{"formula": "aqueous-phase reaction in which ClO⁻ oxidizes the Ge-Ge bond of the germanium model cluster Ge(OH)3-GeH3", "case": "etchant conc. 1 M, single-step oxidation, 3 added explicit H₂O", "xc": "B3LYP-D4/C-PCM", "remark": "this method missed its lab check; only the oxidant's O transfer was searched, and its Cl transfer may be much faster; ωB97M-V's barriers for Ge and SiGe are far above those from measured etch rates", "Gibbs free energy rise ΔG (25 °C, between the two barrier-defining points of ωB97M-V) [kJ mol⁻¹]": 63.6}
{"formula": "hydrolysis of Si(CH3)(NH2)2–NHSiH3 (a cluster mimicking SiCN) at the Si–N bond promoted by NH3(aq)", "case": "1 M etchant, 3 more waters treated explicitly, associative channel", "xc": "PBE0-D3(BJ)/SMD//B3LYP-D4", "remark": "this method missed its lab check; in ωB97M-V/SMD it lies below a neighboring minimum, so is no barrier from that side", "ΔG_TS1 referenced to the separate reactants (Si–O bond making and H transfer, T = 25 °C) [kJ mol⁻¹]": 68.6, "G_rel of the 2nd TS (H transfer, 25 °C, reference: reactants at infinite separation) [kJ mol⁻¹]": 67.6, "ΔG‡ for H transfer via TS3 measured from the separated reactants at 25 °C [kJ mol⁻¹]": 39.2, "Gibbs free energy of the fourth transition state (H transfer) relative to the separated reactants at 25 °C [kJ mol⁻¹]": 33.9, "Gibbs energy at 25 °C of the fifth transition state, in which the silicon–nitrogen bond breaks, measured from the separate reactants [kJ mol⁻¹]": 24.7}
{"formula": "diamond cubic Si", "sg": "Fd-3m", "case": "S on Si's site next to Se on Si's site, charge +1, spin 1/2, about C3v symmetry, nucleus: Se with 3 Si at 2.41 Å, part of the defect, 4.19 Å from the atom with the most spin", "xc": "r²SCAN on HSE06 geometries", "remark": "probably depends on the cell's size; sensitive to the k-mesh", "N↑ − N↓ in the atom's Voronoi cell [electrons]": 0.016}
{"formula": "bare (10-10)-oriented GaN surface", "case": "ordered monolayer of the phosphonic acid C18H39O3P (R-PO(OH)2 → RPO3H* + H*, R = octadecyl, H* on a surface anion), 2.43 molecules/nm², 2 per cell", "xc": "BEEF-vdW on rev-vdW-DF2 geometries", "remark": "this kind of calculation missed its lab check; such changes were mostly too negative; protons moved, so the layer isn't quite the equation's product", "ΔWF upon coating (vacuum-level offset, band bending not included) [eV]": 0.83}
{"formula": "ferroelectric o-phase (Pca21) ZrO2 (111) layer between two grounded Ru (0001) contacts", "case": "6 cation planes thick, hcp Ru strained to fit the film, abrupt single-domain model, polarization counted from cubic fluorite, with 1 O removed for each outermost cation at its top interface, polarized toward the top interface", "xc": "r²SCAN+rVV10", "remark": "not checked against measurements", "Φ_n(top interface) − Φ_n(stoichiometric top interface) [eV]": -0.67}
{"formula": "reaction Co(tmeda)Cl2* → CoCl2* + tmeda* on Si-terminated CoSi2(111) precovered with 6.1 I per nm²", "case": "1.49 nm² cell, tmeda: tetramethylethylenediamine", "xc": "r²SCAN+rVV10//rev-vdW-DF2", "remark": "the same calculation in rev-vdW-DF2 missed its lab check on clean surfaces' barriers; the layer rearranges into a higher form than its reference, and a lower one may exist; the search may have missed a lower arrangement of the layer; getting through the layer probably has a higher barrier; the top lies below the separated reactants or products", "transition-state energy relative to the gas-phase reactant [eV]": -0.11}
{"formula": "amorphous In-Ga-Zn oxide (In:Ga:Zn = 10:1:1)", "case": "O atom (bonded to 4 In; 2.90 Å from the defect) at interstitial H (charge -1; as a hydroxyl; nearest metals In at 2.6 Å, In at 2.6 Å, In at 2.7 Å, In at 2.8 Å and In at 3.1 Å)", "xc": "r2SCAN", "remark": "such values missed their lab check; a learned potential made the glass; it may ionize in a larger cell; metals trap two of the electrons, and in HSE06 such forms are almost never as stable as charge +1", "¹⁷O quadrupolar coupling constant C_Q [MHz]": 2.60, "asymmetry parameter of the nuclear quadrupole interaction": 0.60}
{"formula": "In-vacancy defect near the interface of pseudomorphically strained In0.5Ga0.5As on InP(001)", "case": "6.7 Å into the InP from interface 1, site bonded to 4 P", "xc": "HISS", "remark": "one site in one model; the defect moves or rebonds away from this site; not converged with the cell's size; the same calculation in HSE06 missed its lab check", "effective Hubbard correlation energy U of the defect at charge 0 [eV]": -0.05, "effective Hubbard correlation energy U of the defect at charge -1 [eV]": -0.81, "effective Hubbard correlation energy U of the defect at charge -2 [eV]": 0.56}
{"formula": "zinc blende GaAs", "sg": "#216", "case": "Mo(Ga), lowest-energy structure taken separately for each charge", "xc": "HSE06", "ΔE^f (q = +1, E_F = E_v, hydrostatic, ΔV/V_0 = -1.5%) [meV]": 33, "ΔE^f (q = +1, E_F = E_v, hydrostatic, ΔV/V_0 = +1.5%) [meV]": -30, "formation energy shift for q = +1 at E_F = E_V under -2% in-plane biaxial strain on (001), energetically preferred orientation [meV]": 121, "formation energy shift for q = +1 at E_F = E_V under +2% in-plane biaxial strain on (001), energetically preferred orientation [meV]": 85, "formation energy at -1% strain under [110] uniaxial stress relative to the unstrained crystal, charge state +1, energetically most favourable orientation, Fermi level at the valence band maximum [meV]": 70, "formation energy at +1% strain under [110] uniaxial stress relative to the unstrained crystal, charge state +1, energetically most favourable orientation, Fermi level at the valence band maximum [meV]": 21}
{"formula": "Ni dissolved interstitially in a-Si:H with 10% H", "case": "q = -1, midgap Fermi level, mean over the most stable site in each supercell", "xc": "DD-PBE0 on r²SCAN geometries", "remark": "not checked against measurements; a learned potential made the glass; an electronic state is unsure; the glass settled further in some cells", "incorporation energy relative to an isolated Ni atom [eV]": -4.31}
{"formula": "amorphous H12Si108 (a-Si:H, 10 at.% H)", "case": "reaction Si-H + HBr → Si-Br + H2 of one molecule with one Si-H bond, at a 1.5 Å bond chosen as representative, where the Si under attack has one H neighbor at 1.50 Å and three Si at 2.38, 2.39 and 2.41 Å, and the leaving H is bound to 1 Si", "xc": "rev-vdW-DF2 on r²SCAN+rVV10 geometries", "remark": "not checked against measurements; a learned potential made the glass; some cells of the glass have a lower form", "reactant complex energy with respect to the isolated molecule and the empty glass [eV]": 1.06}
{"formula": "RhAl", "sg": "Pm-3m", "case": "W on Al's site", "xc": "RPBE on r²SCAN geometries", "remark": "not checked against measurements", "solution energy of W relative to bulk W and bulk Al [eV]": 3.58}